crystal & symmetry & case & method & remark & result & expt. \\
\hline
Cr4C3 & Cmmm & - & r2SCAN meta-GGA & - & shear modulus 144 GPa; Young's modulus 347 GPa & - \\
tetragonal Fe-Co-Pt compound FeCoPt₂ & P4/mmm & - & r2SCAN meta-GGA & - & formation energy -0.29 eV per atom & - \\
tetragonal Hf-Ti-Ir compound HfTi₃Ir₄ & I4/mmm & - & r2SCAN meta-GGA & - & formation energy -0.92 eV per atom & - \\
zinc-blende indium(III) nitride & - & - & HSE06 hybrid DFT & - & computed least direct gap 0.50 eV; density 6.91 g/cm³ & band gap 0.61 eV (zincblende, direct), density 6.97 g/cm³ (cubic, X-ray) \\
hexagonal Sc-Pb compound ScPb₂ (112̄0) & P6₂22 & - & r2SCAN meta-GGA & - & surface energy 0.64 J/m² & - \\
Li2GaAlO4 & R-3m & - & r2SCAN meta-GGA & - & density 4.32 g/cm³; energy above competing phases 29 meV/atom; cohesive energy 5.18 eV/atom & - \\
orthorhombic Zr₂Fe₂GeSi (021) & Pmn2₁ & - & r2SCAN meta-GGA & - & surface energy 2.36 J/m² & - \\
rhombohedral GdCd₇Zn₈AsTe₇Se₈ (011̄5) & R3m & - & r2SCAN meta-GGA & may be polar & surface energy 0.48 J/m² & - \\
tetragonal LiCuZnTe₂ (lithium copper zinc telluride) & P4̄m2 & (112) surface & r2SCAN meta-GGA & - & surface energy 0.36 J/m² & - \\
orthorhombic CuRuO₄ (copper ruthenium oxide) & Cmmm & - & r2SCAN meta-GGA & - & volume 10.1 Å³ per atom & - \\
rhombohedral HgZn₆O₇ (mercury zinc oxide) & R3 & - & r2SCAN meta-GGA & - & electronic permittivity by r2SCAN 6.21 & - \\
cubic Ti-Ru-Ag compound Ti₁₆Ru₁₅Ag (210) & Fm3̄m & - & r2SCAN meta-GGA & - & surface energy 2.84 J/m² & - \\